Calculated properties

Compound; Symmetry; Method; D(EF) [per eV per atom]
tetragonal YRuAsO; P4/nmm, #129; r²SCAN; 0.236
LiGa2; Imma; r²SCAN; 0.21
Y4GaAlSi6; P-6m2; r²SCAN; 0.525
Mg3InS4; P4/mmm; r2SCAN+rVV10; 0.074
tetragonal ThSbN; I4/mmm, #139; r2SCAN+rVV10; 0.178
La6ScTl; Fm-3m; r²SCAN; 1.37
rhombohedral LaBiMn2O6; R3, #146; r²SCAN; 0.058
cubic LiRh2Ge; Fm-3m, #225; r²SCAN; 0.249
tetragonal RhIr3Al4; P4/mmm, #123; r²SCAN; 0.25
ScZrTc4; F-43m; r²SCAN; 1.099
monoclinic Pr2Os3B5; C2, #5; r²SCAN; 0.384
hexagonal LuZr2Be3B3; P-6m2, #187; r²SCAN; 0.427
cubic LuRh3H8; Pm-3m, #221; r²SCAN; 0.13
rhombohedral Y2RuCl2; R-3m, #166; r2SCAN+rVV10; 0.473
tetragonal BaCu2As2; I4/mmm, #139; LDA; 0.45
tetragonal Ti3WC4; P4/mmm, #123; r²SCAN; 0.32
NiAs-type CoSb; -; r²SCAN; 0.60
orthorhombic LuBC; Cmcm, #63; r2SCAN+rVV10; 0.167
hexagonal YAuSi; P63/mmc, #194; r²SCAN; 0.437
hexagonal YRh3Si2; P6/mmm, #191; r2SCAN+rVV10; 0.237
cubic TlSe; Fm-3m, #225; r²SCAN; 0.566
hexagonal HfTi4Ta; P6/mmm, #191; r²SCAN; 0.91